Simulation summary

Within rev-vdW-DF2, the band of the bend of OH bonded to Hf and Si (mixed with the Si-O stretch of OH bonded to Si; one mode per cell) at the reacting site before the step O-Hf(OMe)3* → O-HfH(OMe)2* + H2C=O (earlier: Hf(OMe)4 monomer binds at O-H and loses OMe as MeOH) on alpha-cristobalite SiO₂ (101) surface carrying 4.9 × 10¹⁴ single silanols/cm² (1.6 nm² per periodic cell) (remark: not checked against measurements) is found to have an infrared intensity per cell for polarization perpendicular to the surface of 62 km/mol.

Within r2SCAN+rVV10, the band of the wag of AsH2 bonded to Ge (mixed with the bend of GeH bonded to Ge and two Si; rock of AsH2 bonded to Ge; one mode per cell) at the reacting site after the step AsH3(g) → AsH2* + H* (at two bonded surface atoms (bare Ge and bare Ge)) on otherwise H-terminated Si(110) (1.3 nm² per periodic cell) (remark: not checked against measurements; the product may have lower forms) is found to have an infrared intensity per cell for polarization perpendicular to the surface of 0.9 km/mol.